DFT results

ordered CoGe<sub>0.5</sub>Si<sub>0.5</sub> in P2<sub>1</sub>/c, #14 was studied in DFT-PBE, where its enthalpy of formation equals -0.4 eV/atom.